Within rev-vdW-DF2, the Rh(acac)(CO)2 adsorbate on rhodium (211) with an O precoverage of 7.9 per nm² (1.78 nm² cell, acac: acetylacetonate) (remark: the surface itself rearranges) is found to have a sum of net atomic Bader charges over the adsorbate of 0.38 e, a work function change upon adsorption, ΔΦ of -0.80 eV and a maximum harmonic vibrational wavenumber of the adsorbate of 3068 cm-1.